crystal & system & functional & remark & result \\
\hline
SiO2 on the polar faces of 4H-SiC & C atom (bonded to 1 N at 1.62 Å and 4 Si at 1.84 to 1.88 Å; bonded to the added N; 1.7 Å into the 4H-SiC from the interface at the Si face (0001) of 4H-SiC) at a C dangling bond (backed by three Si, a C adatom over a second-layer C) with N in place of the C (charge +2; 0.1 Å into the 4H-SiC from the interface at the Si face (0001) of 4H-SiC) in a stack & HSE06 ΔSCF & atoms' shifts narrowly missed their lab check; one small model of the interface & C 1s binding energy shift with respect to the same atom without the defect 3.73 eV \\
clean Cu(111) & C atom (bonded to 3 H and C; one of 6 alike) of intact adsorbed 2,2,6,6-tetramethyl-3,5-heptanedione (enol), at a coverage of 0.67/nm² & RPBE ΔSCF on r²SCAN+rVV10 geometries & not checked against measurements & core-level C 1s binding-energy shift (relative to C bonded to 3 H and C in gaseous Hthd, a mean over 6 such atoms, after adding the adsorbate-free surface's work function) -0.97 eV \\
4H-SiC(0001), with one H on each top Si atom & C atom (in C6H18HfN3; bonded to 3 H and N; one of 6 alike) of the adsorbed product of the step Si-H* + Hf(NMe2)4 → Si-Hf(NMe2)3* + HNMe2, coverage 1.02 per nm² & PBEsol ΔSCF on r²SCAN+rVV10 geometries & not checked against measurements; the product may have lower forms & C 1s CLS referenced to C bonded to 3 H and N in free Hf(NMe2)4, average of 8 like atoms 0.03 eV \\
amorphous SiO2 with 4.1 OH per nm² & C atom (in a molecule with no bond to the surface; bonded to O and Co; one of 6 alike) of intact adsorbed dicobalt hexacarbonyl tert-butylacetylene, coverage 0.69 per nm² & PBEsol ΔSCF on r²SCAN+rVV10 geometries & not checked against measurements; one small patch, and a learned potential made the glass; the surface is metastable, as it has a lower form; less sure, as electrons probably drifted into a level that the hole pulls down & core-level C 1s binding-energy shift (relative to C bonded to O and Co in gaseous CCTBA, a mean over 6 such atoms) -0.59 eV \\